Task: estimate the r2SCAN+rVV10 result for the reaction Ru(C6H6)(chd·H)* + H2 → RuH(C6H6)* + chd·H2 on a-Al2O3/O-Ru(C6H6)(chd·H)* with 7.2 OH nm⁻², formed via O-H* + Ru(C6H6)(chd) → O-Ru(C6H6)(chd·H)* (cell footprint 1.11 nm²) (remark: not checked against measurements; a higher saddle may lie on the way; a lower path may exist; one patch of a glass that a learned potential made; the slab has a lower form).
Answer: surface reaction barrier starting from the adsorbed state 0.66 eV and ΔE‡ relative to the separated reactants 0.54 eV

Q: What does transition-state theory on rev-vdW-DF2//r2SCAN+rVV10 give for the reaction [C4H9S]* + Hf(OiPr)4 → OiPr* + [C4H9S]Hf(OiPr)3 (Hf(OiPr)4 = tetraisopropoxohafnium) at a full inhibitor layer of butanethiol (bound by BuSH → C4H9S* + ½ H2; 6.1 per nm²) on pristine W(110) (at a gas pressure of 10 Pa, in a 1.48 nm² simulation cell) (remark: not checked against measurements; a surface atom is drawn up, over an unknown barrier; an inhibitor lifts off the surface, over an unknown barrier; from a constrained structure, not a true saddle; with estimated vibrations)?
A: The log10 of the rate constant from the adsorbed state in s⁻¹ at 250 °C is -84.5.

Q: What does r2SCAN+rVV10 give for HfCl4 adsorbed on a full inhibitor layer of acetylacetone (enol) (bound by Hacac + OH* → C5H7O2* + H2O; 2.8 per nm²), less one molecule per cell, on wurtzite CoO(0001) with 5.7 bridging OH per nm² (a model of cobalt's native oxide) (1.40 nm² cell) (remark: not checked against measurements; includes a rearrangement of the surface)?
A: The energy change on adsorption of the intact molecule (negative if bound) is -3.47 eV.

Q: What does transition-state theory on rev-vdW-DF2//r2SCAN+rVV10 give for bis(N,N'-diisopropylacetamidinato)cobalt adsorbed on methylated a-SiO2 slab modeling SiOCH, bearing 2.8 Si-CH3 groups and 1.4 OH groups per nm² (cell footprint 1.45 nm²) (remark: not checked against measurements; one patch of a glass that a learned potential made; the slab may have a lower form)?
A: The Arrhenius activation energy of molecular desorption at 250 °C is 0.94 eV, the log10 k_des (k_des in s⁻¹) for desorption of the intact molecule at 150 °C is 8.9, the log10 k_des (k_des in s⁻¹) for desorption of the intact molecule at 250 °C is 11.1 and the log10 k_des (k_des in s⁻¹) for desorption of the intact molecule at 350 °C is 12.6.

Task: estimate the transition-state theory on r2SCAN+rVV10 result for the reaction Ru(CO)3(tmm·H)* + H2 → Ru(CO)2(tmm·H)(H2)* + CO on amorphous MoO3 with 4.1 OH per nm² (a model of molybdenum's native oxide), carrying the product of O-H* + Ru(tmm)(CO)3 → O-Ru(CO)3(tmm·H)* (at a gas pressure of 10 Pa, in a 1.46 nm² simulation cell) (remark: not checked against measurements; one patch of a glass that a learned potential made; the ligand could probably leave far faster unaided; with estimated vibrations).
Answer: log10 of the net rate per site in s⁻¹ at 150 °C, ignoring competing reactions -11.3, log10 of the net rate per site in s⁻¹ at 250 °C, ignoring competing reactions -8.0, log10 of the net rate per site in s⁻¹ at 350 °C, ignoring competing reactions -5.8 and log10 of the net rate per site in s⁻¹ at 450 °C, ignoring competing reactions -4.1

Q: What does transition-state theory on optB88-vdW//r2SCAN+rVV10 give for the reaction MoCl5 → MoCl4* + Cl* at a full inhibitor layer of aniline (bound by aniline → C6H6N* + ½ H2; 4.0 per nm²) on Ru(0001), with a quarter layer of O in hcp hollows (2×2) (1.76 nm² cell, gas at 10 Pa) (remark: not checked against measurements; each molecule is taken to wait as the bound ion; from a constrained structure, not a true saddle; the top may be a constrained point on the way into the layer; with estimated vibrations)?
A: The log10 of the back-reaction rate constant in s⁻¹ at 400 °C is 11.4.

Q: What does transition-state theory on rev-vdW-DF2//r2SCAN+rVV10 give for MoCl5 adsorbed on a full inhibitor layer of butanethiol (bound by BuSH → C4H9S* + ½ H2; 5.9 per nm²), less one molecule per cell, on bare Cu(100) (1.01 nm² cell) (remark: not checked against measurements; it binds more strongly between the inhibitors; the adsorbed precursor is ionized, so this holds only at about one per cell; the reference layer relaxed to a lower form; with estimated vibrations)?
A: The Arrhenius activation energy of molecular desorption at 400 °C is 1.37 eV, the log10 k_des (k_des in s⁻¹) for desorption of the intact molecule at 250 °C is 3.6, the log10 k_des (k_des in s⁻¹) for desorption of the intact molecule at 400 °C is 6.6 and the log10 k_des (k_des in s⁻¹) for desorption of the intact molecule at 550 °C is 8.4.

Q: What does r2SCAN+rVV10 give for the reaction Ru(dmbd)(CO)3 → Ru(dmbd)(CO)2* + CO (Ru(dmbd)(CO)3 = tricarbonyl(2,3-dimethylbutadiene)ruthenium) on β-Si3N4(0001) with 6.0 Cl and 6.0 NH per nm² (1.50 nm² cell) (remark: this method missed its lab check on barriers)?
A: The surface reaction barrier starting from the adsorbed state is 1.67 eV and the ΔE‡ relative to the separated reactants is 1.20 eV.